Simulation summary

Within PBEsol, a Ti-for-Ni substitution in NiSi$_2$ (Fm$\bar{3}$m) (remark: not checked against measurements; the real crystal may never be dilute in its defects) is found to have an E$_f$ − E$_f$,min for Ti sites, Ni-rich limit bounded by zero native defect formation energy of 1.77 eV, an E$_f$ − E$_f$,min for Ti sites, Si-rich limit bounded by zero native defect formation energy of 0.35 eV and a formation energy relative to the most stable Ti site, at the midpoint of the chemical potential range of 1.06 eV. A Ti-for-Si substitution in NiSi (Pnma) was studied in PBEsol (remark: not checked against measurements), where its E$_f$ − E$_f$,min for Ti sites, Ni-rich limit bounded by zero native defect formation energy equals 0.00 eV, its E$_f$ − E$_f$,min for Ti sites, Si-rich limit bounded by zero native defect formation energy equals 2.13 eV and its formation energy relative to the most stable Ti site, at the midpoint of the chemical potential range equals 0.07 eV. Within PBEsol, Ti on Ru's site in Ru2Al3 (I4/mmm) (remark: not checked against measurements) is found to have an E$_f$ − E$_f$,min for Ti sites, Ru-rich limit bounded by zero native defect formation energy of 3.66 eV, an E$_f$ − E$_f$,min for Ti sites, Al-rich limit bounded by zero native defect formation energy of 0.02 eV and a formation energy relative to the most stable Ti site, at the midpoint of the chemical potential range of 1.84 eV. A Ti-for-Zr substitution in ZrSi$_2$ (Cmcm) was studied in PBEsol (remark: not checked against measurements), where its E$_f$ − E$_f$,min for Ti sites, Zr-rich limit bounded by zero native defect formation energy equals 0.91 eV, its E$_f$ − E$_f$,min for Ti sites, Si-rich limit bounded by zero native defect formation energy equals 0.00 eV and its formation energy relative to the most stable Ti site, at the midpoint of the chemical potential range equals 0.00 eV. A Ti-for-Ru substitution in RuAl (Pm$\bar{3}$m) was studied in r²SCAN (remark: not checked against measurements), where its E$_f$ − E$_f$,min for Ti sites, Ru-rich limit bounded by zero native defect formation energy equals 2.53 eV, its E$_f$ − E$_f$,min for Ti sites, Al-rich limit bounded by zero native defect formation energy equals 0.63 eV and its formation energy relative to the most stable Ti site, at the midpoint of the chemical potential range equals 1.58 eV. Within PBEsol, Ti on Pt's site in PtSi (Pnma) (remark: not checked against measurements; the crystal distorts easily, so it may depend on the cell) is found to have an E$_f$ − E$_f$,min for Ti sites, Pt-rich limit bounded by zero native defect formation energy of 0.00 eV, an E$_f$ − E$_f$,min for Ti sites, Si-rich limit bounded by zero native defect formation energy of 0.00 eV and a formation energy relative to the most stable Ti site, at the midpoint of the chemical potential range of 0.00 eV. A Ti-for-Mo substitution in Mo$_3$Al (Pm$\bar{3}$n) was studied in r²SCAN (remark: not checked against measurements), where its E$_f$ − E$_f$,min for Ti sites, Mo-rich limit bounded by zero native defect formation energy equals 0.67 eV, its E$_f$ − E$_f$,min for Ti sites, Al-rich limit bounded by zero native defect formation energy equals 0.00 eV and its formation energy relative to the most stable Ti site, at the midpoint of the chemical potential range equals 0.00 eV. Within PBEsol, the Ti interstitial in CoSi$_2$ (Fm$\bar{3}$m) (remark: not checked against measurements) is found to have an E$_f$ − E$_f$,min for Ti sites, Co-rich limit bounded by zero native defect formation energy of 0.00 eV, an E$_f$ − E$_f$,min for Ti sites, Si-rich limit bounded by zero native defect formation energy of 0.00 eV and a formation energy relative to the most stable Ti site, at the midpoint of the chemical potential range of 0.00 eV. Ti on Mo's site in Mo3Si (Pm-3n) was studied in PBEsol (remark: not checked against measurements), where its E$_f$ − E$_f$,min for Ti sites, Mo-rich limit bounded by zero native defect formation energy equals 0.23 eV, its E$_f$ − E$_f$,min for Ti sites, Si-rich limit bounded by zero native defect formation energy equals 0.00 eV and its formation energy relative to the most stable Ti site, at the midpoint of the chemical potential range equals 0.00 eV. Within PBEsol, Ti on Si's site in NbSi2 (P6222) (remark: not checked against measurements) is found to have an E$_f$ − E$_f$,min for Ti sites, Nb-rich limit bounded by zero native defect formation energy of 0.00 eV, an E$_f$ − E$_f$,min for Ti sites, Si-rich limit bounded by zero native defect formation energy of 5.59 eV and a formation energy relative to the most stable Ti site, at the midpoint of the chemical potential range of 2.32 eV. Within PBEsol, Ti on Ni's site in Ni2Si (Pnma) (the 4c Ni site whose nearest neighbor is Si at 2.32 Å) (remark: not checked against measurements) is found to have an E$_f$ − E$_f$,min for Ti sites, Ni-rich limit bounded by zero native defect formation energy of 1.40 eV, an E$_f$ − E$_f$,min for Ti sites, Si-rich limit bounded by zero native defect formation energy of 0.00 eV and a formation energy relative to the most stable Ti site, at the midpoint of the chemical potential range of 0.00 eV. A Ti-for-Si substitution in VSi$_2$ (P6$_2$22) was studied in PBEsol (remark: not checked against measurements), where its E$_f$ − E$_f$,min for Ti sites, V-rich limit bounded by zero native defect formation energy equals 0.00 eV, its E$_f$ − E$_f$,min for Ti sites, Si-rich limit bounded by zero native defect formation energy equals 5.18 eV and its formation energy relative to the most stable Ti site, at the midpoint of the chemical potential range equals 2.52 eV. Within r²SCAN, a Ti-for-Al substitution in Al$_3$Zr (I4/mmm) (D0_23-ordered, aluminum site at Wyckoff 4e) (remark: not checked against measurements) is found to have an E$_f$ − E$_f$,min for Ti sites, Al-rich limit bounded by zero native defect formation energy of 2.98 eV, an E$_f$ − E$_f$,min for Ti sites, Zr-rich limit bounded by zero native defect formation energy of 0.00 eV and a formation energy relative to the most stable Ti site, at the midpoint of the chemical potential range of 1.11 eV. A Ti-for-Cu substitution in CuAl$_2$ (I4/mcm) was studied in RPBE (remark: not checked against measurements), where its E$_f$ − E$_f$,min for Ti sites, Cu-rich limit bounded by zero native defect formation energy equals 1.71 eV, its E$_f$ − E$_f$,min for Ti sites, Al-rich limit bounded by zero native defect formation energy equals 0.58 eV and its formation energy relative to the most stable Ti site, at the midpoint of the chemical potential range equals 1.15 eV.